{"compound": "NiRu", "space_group": "No. 123", "method": "PET-OMat-S (machine-learned potential)", "volume [Å³/atom]": 12.3}